one Nb adatom on unsupported monolayer 1H-MoS2 with both S sites of one vertical column occupied by O | RPBE on r2SCAN+rVV10 geometries (remark: the same calculation in r2SCAN+rVV10 missed its lab check; a lower state that displaces an atom of the sheet isn't counted) | binding energy (at its deepest site, against the free atom, positive if bound) 2.72 eV | energy relative to an adatom on the pristine sheet (at its deepest site) -0.56 eV
a-InGaZnO (In:Ga:Zn = 1:3:6), 21 Ga atoms, undefected host, quenched structure no. 7 | LAK on r2SCAN geometries (remark: such values missed their lab check; a learned potential made the glass) | mean size of the quadrupole coupling C_Q of ⁷¹Ga (over all) 14.3 MHz | mean size of the quadrupole coupling C_Q of ⁷¹Ga (over the 20 bonded to 4 O) 14.6 MHz
amorphous In-Ga-O with In:Ga = 1:5, O atom (bonded to 3 Ga; 2.33 Å from the defect) at an O vacancy (charge +2; the missing O was bonded to 3 Ga; nearest metals Ga at 1.8 Å, Ga at 2.3 Å, Ga at 2.4 Å, Ga at 2.5 Å and In at 3.5 Å) | HSE06 on r2SCAN geometries (remark: such values missed their lab check; a learned potential made the glass) | quadrupole coupling C_Q of ¹⁷O 5.56 MHz
amorphous In-Ga-O with In:Ga = 1:1, Ga atom (neighbours O at 1.89, 1.93, 1.97, 2.01 and 2.04 Å; nearest metal In at 3.01 Å), undefected host, quenched structure no. 7 | LAK ΔSCF on r2SCAN geometries (remark: not checked against measurements; a learned potential made the glass) | core-level Ga 2p binding-energy shift (relative to its element's mean in the defect-free film) -0.02 eV
otherwise H-covered 3C-SiC(001)-2×1, reaction H(g) + NH2* → NH* + H2(g) (abstraction by a radical) at a surface Si atom, a neighbouring Si bears H, 1.52 nm² cell | RPBE//r2SCAN+rVV10 (remark: not checked against measurements; an electron probably moves on adsorption; the surface has already gained unpaired spins) | adsorption energy before reaction (negative if bound) -0.64 eV
tantalum nitride (space group P-6m2), Au-for-Ta substitution | r2SCAN (remark: not checked against measurements) | solution energy (against bulk Au and bulk Ta) 5.97 eV
Al(CH3)3 on the Al/Ru-terminated (110) surface of RuAl | RPBE//rev-vdW-DF2 (remark: the same calculation in rev-vdW-DF2 missed its lab check) | adsorption energy (negative if bound) -0.73 eV | formation energy (against Al(s), CH4(g) and H2(g)) 1.38 eV
α-alumina (space group R-3c), pair made of a Zr-for-Al substitution and a Zr-for-Al substitution, charge +1, spin 1/2, about D3 symmetry, nucleus: O with 4 Al at 1.84 to 1.97 Å, 4.32 Å from the atom with the most spin, mean of 6 alike | HSE06 | principal ¹⁷O hyperfine value (smallest in size) -0.74 MHz | principal ¹⁷O hyperfine value (middle in size) -0.77 MHz | principal ¹⁷O hyperfine value (largest in size) -1.26 MHz | core-polarization part of the isotropic ¹⁷O hyperfine coupling 0.06 MHz
bare RuO2(110), ordered monolayer of the alcohol C8H18O (R-OH → RO* + H*, R = octyl, H* on a surface anion), 3.4 molecules per nm², 2 per cell | optB88-vdW on rev-vdW-DF2 geometries (remark: this kind of calculation missed its lab check; r2SCAN+rVV10's magnetism here may be an artefact; such changes were mostly too negative; noisy by about 0.05 eV; without spin, though the layer may be magnetic) | change in work function on coating -0.63 eV
clean Ag(111) surface, Zn atom (in C2H5Zn; bonded to C, and to 3 Ag of the surface) of the adsorbed product of the step ZnEt2 → ZnEt* + Et*, adsorbed at an areal density of 0.87/nm² | r2SCAN ΔSCF on r2SCAN+rVV10 geometries (remark: not checked against measurements; the product may have lower forms) | core-level Zn 2p3/2 binding-energy shift (relative to Zn bonded to 2 C in gaseous ZnEt2, after adding the adsorbate-free surface's work function) -2.51 eV | initial-state part of the Zn 2p3/2 shift (relative to Zn bonded to 2 C in gaseous ZnEt2, after adding the adsorbate-free surface's work function) 0.44 eV | final-state (screening) part of the Zn 2p3/2 shift (relative to Zn bonded to 2 C in gaseous ZnEt2, after adding the adsorbate-free surface's work function) -2.95 eV
gas-phase silylation reaction MoI4 + SiH2Cl2 → Mo(SiHCl2)I3 + HI | PW6B95-D3(BJ)//ωB97X-D3(BJ) (remark: not checked against measurements) | reaction enthalpy at 298 K 92.0 kJ/mol
tantalum (space group Im-3m), bound vacancy–phosphorus pair, exposed to P2 gas at 1 bar, equilibrium vacancy population, compound formation suppressed | PBEsol on rescaled r2SCAN geometries (remark: not checked against measurements; beyond the dilute limit, so only a formal value) | log10 of the solubility in P atoms per host atom (100 °C) 18.2 | log10 of the solubility in P atoms per host atom (400 °C) 8.5 | log10 of the solubility in P atoms per host atom (800 °C) 4.0
a 3-atom Sb cluster on β-Si3N4(10-10) with 4.5 NH2 and 4.5 NH per nm², lowest form found, unreacted with the surface | rev-vdW-DF2 (remark: the same calculation in r2SCAN+rVV10 missed its lab check; may include a change of the surface itself) | energy to detach one atom as an isolated adatom 2.23 eV
clean W(110) surface, O atom (bonded to H and S) of intact adsorbed MeSO3H, adsorbed at an areal density of 0.88/nm² | RPBE ΔSCF on r2SCAN+rVV10 geometries (remark: its lab check passed, but had no case like this; at best metastable, as a reacted form is lower) | core-level O 1s binding energy (from the Fermi level, calibrated to one measured line) 533.13 eV
monoclinic ZrO2 (space group P21/c), Mg on Zr's site next to N on O's site, charge 0, spin 1/2, on the O site with 3 Zr at a mean 2.09 Å, about C1 symmetry, nucleus: Zr with 6 O at 2.11 to 2.22 Å and 1 N at 2.24 Å, 2.24 Å from the atom with the most spin | PBEsol on HSE06 geometries | quadrupole coupling eQVzz/h of ⁹¹Zr -21.2 MHz | net spin on the atom (in its Voronoi cell) -0.003 electrons
amorphous In-Ga-Zn oxide (In:Ga:Zn = 1:2:1), H atom (neighbours Ga at 1.65 Å (which has 4 O), Zn at 1.79 Å (4 O); nearest O at 2.35 and 2.36 Å) at an O vacancy with one H 3.3 Å away (charge -1; as H on metal; the missing O was bonded to 2 Ga and 1 Zn; the metals nearest to the vacant site are In at 1.5 Å, Ga at 1.8 Å, Zn at 2.1 Å, In at 3.2 Å and Ga at 3.3 Å) | r2SCAN (remark: such values missed their lab check, which had only other elements; a learned potential made the glass; metals trap two of the electrons, and in HSE06 such forms are almost never as stable as charge +1) | quadrupole coupling C_Q of ²H 0.066 MHz | field-gradient asymmetry η 0.18
CoSi2 (space group Fm-3m), Cr migration by the vacancy mechanism, on Co's site, paired with a vacancy of Co | RPBE on r2SCAN geometries (remark: not checked against measurements) | solute-vacancy binding energy (positive if they attract) 1.02 eV
Ir(111), with a quarter layer of O in fcc hollows (2×2), band of the bend of CH bonded to two C and Ir (mixed with the C-C stretch of CH bonded to two C and Ir; the 3rd highest in wavenumber of 6 such; 2 modes per cell) at the reacting site after the step RuCp2 → Ru(C5H5)* + C5H5*, 1.0 nm² cell | r2SCAN+rVV10 (remark: the product may have lower forms) | share of the named motion in the band 76 %
amorphous In-Ga-O with In:Ga = 2:1, O atom (bonded to 2 In and 2 Ga at 1.84 to 2.52 Å), undefected host, quenched structure no. 8 | LAK on r2SCAN geometries (remark: such values missed their lab check; a learned potential made the glass) | quadrupole coupling C_Q of ¹⁷O -3.80 MHz
Nb (space group Im-3m), free-standing 0.7 nm thick (110) film, 3 atomic layers, with 6.4 H atoms/nm² adsorbed in an ordered layer on the top face, 300 K, current along [1-1-1] | r2SCAN (remark: not checked against measurements) | ballistic conductance per width 9.94 G₀/nm | ballistic conductance per cross-sectional area 1.09 ×10¹⁵ S/m² | ratio to the bulk's ballistic conductance per area 0.591 | ratio to the bulk's conductivity (at the same constant relaxation time) 0.457 | ratio to the clean film's ballistic conductance (along the same crystal direction) 0.783
AlN(10-10) with coadsorbed OH and H, one on each first-layer Al and N atom, respectively, In atom (in C2H6In; bonded to 2 C, and to 2 O of the surface) of the adsorbed product of the step O-H* + InMe3 → O-InMe2* + CH4, adsorbed at an areal density of 1.08/nm² | r2SCAN ΔSCF on r2SCAN+rVV10 geometries (remark: not checked against measurements; the surface is metastable, as it has a lower form; the product may have lower forms) | core-level In 3d5/2 binding-energy shift (relative to In bonded to 3 C in gaseous InMe3) -1.24 eV | initial-state part of the In 3d5/2 shift (relative to In bonded to 3 C in gaseous InMe3) -0.29 eV | final-state (screening) part of the In 3d5/2 shift (relative to In bonded to 3 C in gaseous InMe3) -0.95 eV
HfZrO4 (space group Pc), Mg on Hf's site next to a vacancy of O, on the O site with 2 Hf + 1 Zr neighbours at a mean 2.11 Å, net spin 1 μB at charge -1 and 0 μB at charge -2, in a metastable form at charge -2 | r2SCAN (remark: the host also self-traps holes; such energies were too low in their lab check) | vertical emission energy if radiative (hole capture at charge -2) 3.16 eV
a shorted capacitor of tetragonal (P4mm) PbZr0.5Ti0.5O3 (001) between Au(001) electrodes, 16 cation planes thick, ending in (Zr,Ti)O2 below and PbO above, ordered alloy, fcc Au strained to fit the film, abrupt single-domain model | PBEsol with a finer k-mesh on r2SCAN+rVV10 geometries (remark: not checked against measurements) | energy difference between the polarities (polarized up minus down) -0.61 J/m²
bare tetragonal SrTiO3(001), TiO2-ended, ordered monolayer of the thiol C6H6S (R-SH → RS* + H*, R = phenyl, H* on a surface anion) | BEEF-vdW on rev-vdW-DF2 geometries (remark: this kind of calculation missed its lab check; at one density or more, not every molecule is bonded to the surface; at one density or more, protons moved, so the layer isn't quite the equation's product) | packing density with the lowest energy per molecule (out of 2.2, 3.3 and 4.95) 2.20 molecules/nm²
a-InGaZnO (In:Ga:Zn = 2:1:2), In atom (bonded to 4 O; 2.78 Å from the defect) at interstitial H (charge -1; as H on metal; nearest metals Zn at 1.6 Å, Ga at 1.8 Å, In at 2.8 Å, In at 3.1 Å and In at 3.3 Å) | r2SCAN (remark: such values missed their lab check, which had only other elements; a learned potential made the glass; usually not the lowest form at this charge) | quadrupole coupling C_Q of ¹¹⁵In 186 MHz | field-gradient asymmetry η 0.53
α-cristobalite SiO2(101) slab bearing 4.9 single silanols (≡Si-OH) per square nanometer of surface, band of the rock of CH3 bonded to Mo (mixed with the Mo-C stretch of CH3 bonded to Mo; the lower in wavenumber of 2 such; one mode per cell) at the reacting site after the step O-MoCl4* + AlMe3 → O-MoMeCl3* + AlMe2Cl (earlier: MoCl5 binds at O-H and loses Cl as HCl), 1.6 nm² per periodic cell | PBEsol (remark: not checked against measurements; the product may have lower forms) | infrared intensity (per cell, field normal to the surface) 3.8 km/mol
chd adsorbed on Rh(111) precovered with 9.9 F per nm², 1.01 nm² cell, chd: 1,3-cyclohexadiene | rev-vdW-DF2 | shortest bond from adsorbate C to surface Rh 2.15 Å | shortest bond from adsorbate H to surface Rh 1.78 Å | longest C-C bond length within the adsorbate 1.52 Å | C-H bond length within the adsorbate 1.22 Å
interstitial oxygen close to the interface of o-Hf0.5Zr0.5O2(100) with amorphous Al2O3, 2.4 Å into the amorphous Al2O3 from interface 1, bonded to 4 Al at charge 0, bonded to 3 Al at charge -2, Fermi level at the VBM of orthorhombic Hf0.5Zr0.5O2, against O2 molecules | HISS (remark: one site in one model; not converged with the cell's size; not checked against measurements) | formation energy (charge -1) 4.34 eV | formation energy (charge -2) 6.94 eV
monoclinic HfO2 (space group P21/c), Sr on Hf's site next to a vacancy of O, charge +1, spin 1/2, on the O site with 3 Hf at a mean 2.08 Å, about C1 symmetry, nucleus: Hf with 7 O at 2.04 to 2.26 Å, 2.21 Å from the atom with the most spin | HSE06 (remark: this charge is never the stable one; the isotropic part lacks core polarization) | isotropic ¹⁷⁷Hf hyperfine coupling a -13.0 MHz | axial ¹⁷⁷Hf hyperfine coupling b (A∥ = a + 2b) 0.36 MHz
Si(100)-(2×1), with one H on each dimer atom, after adding 5.1 HCl per nm², one impact of a neutral 25 eV Ar atom, normal incidence, aimed 0.1 Å from the highest Si atom, on a line passing 1.65 Å from an Cl 1.1 Å above the top and 0.10 Å from an Si at the top, slab at 0 K | r2SCAN molecular dynamics (remark: one trajectory, not a mean) | greatest depth of the Ar (below the host's highest atom, negative above it) -1.34 Å | closest approach of the projectile to any Cl atom 2.05 Å | closest approach of the projectile to any Si atom 1.62 Å | greatest recoil energy of any of the slab's Si atoms 4.26 eV | greatest recoil energy of any of the slab's H atoms 0.57 eV | greatest recoil energy of any of the slab's Cl atoms 4.80 eV
initially bare α-MoO3(010), after replacing 3.1 O per nm² by 2 Cl each, reaction O(surface) + Cl2(g) → 2 Cl(surface) + 1/2 O2(g), 1.29 nm² cell | r2SCAN+rVV10 (remark: not checked against measurements; a rebuilt layer, which a real surface needn't reach; the slab may be too thin) | mean reaction energy (from zero up to this coverage) 0.54 eV
a-InGaZnO (In:Ga:Zn = 3:1:1), O atom (neighbours In at 2.04 Å (which has 4 O), In at 2.12 Å (5 O), In at 2.15 Å (5 O); 2.58 Å from the defect) at an O vacancy (charge +2; the missing O was bonded to 3 In; nearest metals In at 2.4 Å, In at 2.5 Å, In at 3.0 Å, Zn at 3.1 Å and In at 3.2 Å) | LAK ΔSCF on r2SCAN geometries (remark: not checked against measurements; a learned potential made the glass; without the cell's charged background, about 0.2 eV higher per unit of positive charge) | core-level O 1s binding-energy shift (relative to its element's mean in the defect-free film) 0.27 eV